Calculated properties

According to HSE, the (11-20) surface of WC-type ZrSe (P-6m2) (10.6 Å film) (remark: doubtful: it includes the strain energy of another functional's geometry) has an E_surf of 1.6 J/m^2.
According to GGA-PBEsol, a (100)-oriented surface of Hf2Co2Au (P4/mbm, no. 127) (slab thickness = 6.9 Å) has an E_surf of 2.2 J/m^2.
According to WC, a (0001)-oriented surface of Pt3In (P6_3/mmc, no. 194) (slab thickness = 11.5 Å) (remark: doubtful: it includes the strain energy of another functional's geometry) has an E_surf of 1.6 J/m^2.
According to r²SCAN, a (010)-oriented surface of TaRuSi (Pnma, no. 62) (slab thickness = 7.7 Å) has an E_surf of 3.0 J/m^2.
According to MS-B86bl, a (110)-oriented surface of RuPt4Pd (P4/mmm, no. 123) (slab thickness = 3.9 Å) (remark: doubtful: it includes the strain energy of another functional's geometry) has an E_surf of 2.2 J/m^2.
At the r²SCAN+SOC level, a (100)-oriented surface of PdAu4Ag3 (I4/mmm, no. 139) (slab thickness = 4.0 Å) (remark: doubtful: it includes the strain energy of another functional's geometry) shows an E_surf of 1.2 J/m^2.
According to r²SCAN, a (100)-oriented surface of ordered Mg0.4Zn0.6S0.2Se0.8 (Imm2, no. 44) (slab thickness = 8.0 Å) has an E_surf of 0.5 J/m^2.
At the GGA-PBEsol level, a (001)-oriented surface of monoclinic NiCo2Se4 (slab thickness = 10.5 Å) shows an E_surf of 1.3 J/m^2.
According to r²SCAN, a (110)-oriented surface of Ba4SrAu (P2_1/m, no. 11) (slab thickness = 10.6 Å) has an E_surf of 0.3 J/m^2.
According to r²SCAN, a (11-20)-oriented surface of Pt2AuZn7 (P3m1, no. 156) (slab thickness = 8.5 Å) has an E_surf of 1.0 J/m^2.
According to SevenNet-0 (machine-learned potential), a (101)-oriented surface of scheelite-type LiBiF4 (slab thickness = 14.3 Å) has an E_surf of 0.6 J/m^2.
According to r²SCAN, the (001) surface of Ta4SiSe8 (F-43m) (15.5 Å film) has an E_surf of 0.2 J/m^2.
At the vdW-DF2 level, a (110)-oriented surface of La5Ag3 (P4/mmm, no. 123) (slab thickness = 5.3 Å) (remark: doubtful: it includes the strain energy of another functional's geometry) shows an E_surf of 0.8 J/m^2.
According to GGA-PBEsol, a (0001)-oriented surface of TaIr3 (R-3m, no. 166) (slab thickness = 11.1 Å) has an E_surf of 3.0 J/m^2.
At the HSE level, a (010)-oriented surface of ordered Sc0.25In0.25Al0.5N (C2/m, no. 12) (slab thickness = 7.6 Å) (remark: doubtful: it includes the strain energy of another functional's geometry) shows an E_surf of 2.5 J/m^2.
According to GGA-PBEsol, the (10-10) surface of Fr3OI (P63/mmc) (14.1 Å film) has an E_surf of 0.1 J/m^2.
According to GGA-PBEsol, a (101)-oriented surface of Ti2TaSi2 (P4/mbm, no. 127) (slab thickness = 9.0 Å) has an E_surf of 2.8 J/m^2.
At the HSE12+SOC level, a (11-20)-oriented surface of Sc3GeS2 (P-3m1, no. 164) (slab thickness = 7.4 Å) (remark: doubtful: it includes the strain energy of another functional's geometry) shows an E_surf of 1.3 J/m^2.
According to EAM (force field), a (100)-oriented surface of Ta3Mo8 (C2/m, no. 12) (slab thickness = 11.3 Å) has an E_surf of 2.8 J/m^2.
At the HSE level, the (010) surface of LaRhSi2 (P21/m) (8.2 Å film) (remark: doubtful: it includes the strain energy of another functional's geometry) shows an E_surf of 1.3 J/m^2.
At the r²SCAN level, a (100)-oriented surface of Pt3Cu4 (I4/mmm, no. 139) (slab thickness = 6.8 Å) shows an E_surf of 1.9 J/m^2.
According to rVV10, the (110) surface of CaMgAu2 (P4/mmm) (12.1 Å film) (remark: doubtful: it includes the strain energy of another functional's geometry) has an E_surf of 0.8 J/m^2.
According to r²SCAN, a (11-20)-oriented surface of ordered CdS0.5Se0.5 (P3m1, no. 156) (slab thickness = 6.3 Å) has an E_surf of 0.4 J/m^2.
At the r²SCAN level, a (100)-oriented surface of CaPdAgSi2 (I-4m2, no. 119) (slab thickness = 8.4 Å) shows an E_surf of 1.1 J/m^2.
According to MEAM (force field), the (101) surface of V8Pt (I4/mmm) (5.7 Å film) has an E_surf of 2.7 J/m^2.
According to MACE-MPA-0 (machine-learned potential), a (11-20)-oriented surface of BaPtZnIn (R3m, no. 160) (slab thickness = 4.5 Å) has an E_surf of 0.6 J/m^2.
According to HSE12s, a (11-20)-oriented surface of PtCoGe (P3m1, no. 156) (slab thickness = 6.1 Å) (remark: doubtful: it includes the strain energy of another functional's geometry) has an E_surf of 0.6 J/m^2.
At the MACE-MPA-0 (machine-learned potential) level, a (0001)-oriented surface of Rh3Al4 (R-3m, no. 166) (slab thickness = 6.7 Å) shows an E_surf of 1.4 J/m^2.
According to EAM (force field), a (11-20)-oriented surface of Mg3Pd (P6_3/mmc, no. 194) (slab thickness = 11.5 Å) has an E_surf of 0.5 J/m^2.
According to r²SCAN, the (11-20) surface of IrSb (P63/mmc) (8.0 Å film) has an E_surf of 1.1 J/m^2.
At the r²SCAN+SOC level, a (110)-oriented surface of BaLa3 (P4/mmm, no. 123) (slab thickness = 10.5 Å) shows an E_surf of 0.6 J/m^2.
At the r²SCAN+D3(BJ)-ATM level, the (11-20) surface of Ag2Cu4Al (R3m) (4.1 Å film) (remark: doubtful: it includes the strain energy of another functional's geometry) shows an E_surf of 1.5 J/m^2.